Computed values

rev-vdW-DF2 on r2SCAN+rVV10 geometries predicts that the reaction Si-O + H2 → Si-H + H-O of one molecule with one Si-O bond in La2Si2O7 glass (at one 1.61 Å bond picked as typical, with the attacked Si bonded to 4 O, and the leaving O to 1 Si and 2 La at angles of 95° and 139° to the bond) (remark: barely checked against measurements; a learned potential made the glass; other bonds change too; probably about 0.2 eV too low, to judge by coupled cluster on molecules; the search is unsure in glasses with a metal; the attacked bond doesn't fully break) has an E_TS (vs. free gas + empty glass) of 2.56 eV.

r2SCAN on r2SCAN+rVV10 geometries gives the reaction Si-C + CH3OH → Si-OCH3 + H-C of one molecule with one Si-C bond in hydrogenated amorphous silicon carbide (SiC:H) with 42% H (modelled as Si40C44H60) (mean over 3 typical bonds) (remark: barely checked against measurements; the glass is a bond-switching model; probably about 0.2 eV too low, to judge by coupled cluster on molecules; at some sites a higher saddle may lie on the way) an E_TS (vs. free gas + empty glass) of 3.40 eV and a barrier to reaction from the molecule's energetically most favourable state beside the bond of 2.83 eV.

PBE0-D3(BJ) on r2SCAN+rVV10 geometries predicts that the reaction Si-O + H2 → Si-H + H-O of one molecule with one Si-O bond in Zn2SiO4 glass (at one 1.6 Å bond picked for a low transition state, with the attacked Si bonded to 4 O, and the leaving O to 1 Si and 1 Zn at an angle of 109° to the bond) (remark: barely checked against measurements; a learned potential made the glass; probably about 0.2 eV too low, to judge by coupled cluster on molecules; the search is unsure in glasses with a metal; reducing the cations instead may be far more favourable; the highest of 2 saddles; a higher saddle may lie on the way) has an E_TS (vs. free gas + empty glass) of 1.14 eV.

r2SCAN+rVV10 predicts that the reaction Mg-O + H2 → Mg-H + H-O of one molecule with one Mg-O bond in amorphous MgSiO3 (lowest found in a search over such bonds) (remark: barely checked against measurements; a learned potential made the glass; probably about 0.2 eV too low, to judge by coupled cluster on molecules; the search is unsure in glasses with a metal; includes a lasting rearrangement of the glass; a higher saddle may lie on the way) has an E_TS (vs. free gas + empty glass) of 1.21 eV.

rev-vdW-DF2//r2SCAN+rVV10 gives the etch step (*Si)3SiCl + Br(g) → (*Si)2SiBrCl + *Si• (Br• breaking the Si-Si back bond) on Si(111) with one Cl on each top Si atom (1.15 nm² cell) (remark: r2SCAN+rVV10 missed its lab check on barriers; semilocal DFT tends to lower or remove radicals' barriers; without the halogen atom's spin-orbit coupling) a TS energy relative to separated reactants of 0.51 eV.

PBE0-D3(BJ) on r2SCAN+rVV10 geometries gives the reaction Si-CH3 + CH3OH → Si-OCH3 + CH4 of one molecule with one Si-CH3 bond in porous low-k organosilicate glass (SiCOH) with two methyl groups per three Si atoms (simulated as Si27C18O45H54) (lowest found in a search over such bonds) (remark: barely checked against measurements; the glass is a bond-switching model; probably about 0.2 eV too low, to judge by coupled cluster on molecules) an E_TS (vs. free gas + empty glass) of 1.59 eV.

r2SCAN+rVV10 predicts that the reaction B-O + CH3OH → B-OCH3 + H-O of one molecule with one B-O bond in BPSG (Si28B6P4O75 model, Si:B:P = 14:3:2) (lowest found in a search over such bonds) (remark: barely checked against measurements; the glass is a bond-switching model; probably about 0.2 eV too low, to judge by coupled cluster on molecules) has an E_TS (vs. free gas + empty glass) of 0.30 eV.

HSE06-D3(BJ)//r2SCAN+rVV10 predicts that the etch step (*Ge)SiBr3 + Br(g) → *Ge• + SiBr4(g) (Br• breaking the last Si-Ge back bond, from the Si side) on Ge(111), with one H on each top Ge atom (1.25 nm² cell) (remark: this method missed its lab check on barriers; a barrierless path may exist; its electronic state is in doubt; semilocal DFT tends to lower or remove radicals' barriers; without the halogen atom's spin-orbit coupling) has a TS energy relative to separated reactants of 0.02 eV.